Calculated properties

## monoclinic HfO₂, V_O center, 4-coordinate O site, mean O–Hf bond length 2.20 Å, spin-only moments 0 μB (charge 0) and 1 μB (charge -1)
DFT-HSE06 results
remark: the host also self-traps holes; such values missed their lab check
FWHM at 0 K of the luminescence from hole capture by a centre of charge -1: 0.47 eV

## beta-Si₃N₄, Hg_Si center, N↑ − N↓ equivalent to 2 μB at q = 0 and 1 μB at q = -1
DFT-HSE06 results
remark: such values missed their lab check
0 K emission peak width (FWHM) for capture of a CBM electron by the 0 charge state: 0.44 eV

## wurtzite GaN (P63mc), Sc on Ga's site next to a vacancy of Ga, net spin 2 μB at charge +1 and 3 μB at charge 0
DFT-HSE06 results
remark: may be a broken-symmetry spin state; the spin is unsure; the pair isn't bound at some charges; such values missed their lab check
0 K emission peak width (FWHM) for capture of a CBM electron by the +1 charge state: 0.32 eV

## monoclinic Ga₂O₃, As_O center, oxygen site having 3 gallium neighbours, mean distance 1.91 Å, excess of spin-up over spin-down worth 1 μB at charge +2 and 0 μB at charge +1, charge +1 relaxed to a metastable form
DFT-HSE06 results
remark: one charge is never the lowest (negative U); the host also self-traps holes; such values missed their lab check
FWHM at 0 K of the luminescence from hole capture by a centre of charge +1: 0.49 eV

## hexagonal La2O3 (P-3m1), vacancy of O, on the O site with 6 La neighbours at a mean 2.73 Å, net spin 0 μB at charge +2 and 1 μB at charge +1, in a metastable form at charge +2
DD-r2SCAN results
remark: the host also self-traps holes; such values missed their lab check
FWHM at 0 K of the luminescence from hole capture by a centre of charge +1: 0.40 eV

## 4H-SiC (P63mc), Cu on Si's site, on the hexagonal site of Si, net spin 2 μB at charge +1 and 3 μB at charge 0
DFT-r2SCAN results
remark: the spin is unsure; one charge would lose its carrier to a band; such values missed their lab check
0 K emission peak width (FWHM) for capture of a CBM electron by the +1 charge state: 0.28 eV

## cubic diamond (C), Hᵢ center, N↑ − N↓ equivalent to 0 μB at q = +1 and 1 μB at q = 0
DFT-HSE06 results
remark: such values missed their lab check
0 K emission peak width (FWHM) for capture of a CBM electron by the +1 charge state: 0.90 eV

## Si, Sb_Si–Nᵢ complex, N↑ − N↓ equivalent to 0 μB at q = +2 and 1 μB at q = +1
HISS results
remark: such values missed their lab check
0 K emission peak width (FWHM) for capture of a CBM electron by the +2 charge state: 0.06 eV

## baddeleyite (ZrO₂), S_O center, oxygen site having 3 zirconium neighbours, mean distance 2.09 Å, excess of spin-up over spin-down worth 0 μB at charge +6 and 1 μB at charge +5, charge +5 relaxed to a metastable form
DFT-r2SCAN results
remark: it has rearranged away from the named sites; one charge is never the lowest (negative U); an unsure charge correction; the host also self-traps holes; such values missed their lab check
FWHM at 0 K of the luminescence from hole capture by a centre of charge +5: 0.53 eV

## InP, Hᵢ center, total spin moment of 1 μB in the 0 charge state and 0 μB in the -1 charge state, with a metastable structure in the 0 charge state
HISS results
remark: one charge is never the lowest (negative U); such values missed their lab check
0 K emission peak width (FWHM) for capture of a CBM electron by the 0 charge state: 0.17 eV

## CuAu-I ordered InGaAs2 (P-4m2), As on In's site, net spin 0 μB at charge +2 and 1 μB at charge +1
DD-r2SCAN results
remark: such values missed their lab check
FWHM at 0 K of the luminescence from hole capture by a centre of charge +1: 0.13 eV

## zincblende Si₀.₅Ge₀.₅ (F4̄3m, No. 216), vanadium interstitial, chemically ordered alloy, total spin moment of 2 μ_B in the +1 charge state and 1 μ_B in the 0 charge state, with the +1 state in a metastable geometry
DD-r2SCAN results
remark: the spin is unsure; such values missed their lab check
0 K emission peak width (FWHM) for capture of a CBM electron by the +1 charge state: 0.09 eV
FWHM at 0 K of the luminescence from hole capture by a centre of charge 0: 0.10 eV

## c-In₂O₃, P_O center, N↑ − N↓ equivalent to 1 μB at q = +2 and 0 μB at q = +1
DD-r2SCAN results
remark: it has rearranged away from the named sites; one charge is never the lowest (negative U); such values missed their lab check
0 K emission peak width (FWHM) for capture of a CBM electron by the +2 charge state: 0.44 eV

## Ge, O_Ge center, N↑ − N↓ equivalent to 0 μB at q = 0 and 1 μB at q = -1
DFT-HSE06 results
remark: it has rearranged away from the named sites; such values missed their lab check
0 K emission peak width (FWHM) for capture of a CBM electron by the 0 charge state: 0.08 eV
FWHM at 0 K of the luminescence from hole capture by a centre of charge -1: 0.08 eV

## cubic BAs (F-43m), vacancy of B, net spin 2 μB at charge -1 and 1 μB at charge -2
DFT-HSE06 results
remark: the spin is unsure; such values missed their lab check
0 K emission peak width (FWHM) for capture of a CBM electron by the -1 charge state: 0.09 eV

## α-quartz SiO₂, Fe_Si center, total spin moment of 4 μB in the 0 charge state and 5 μB in the -1 charge state, with a metastable structure in the -1 charge state
DD-r2SCAN results
remark: such values missed their lab check
0 K emission peak width (FWHM) for capture of a CBM electron by the 0 charge state: 0.68 eV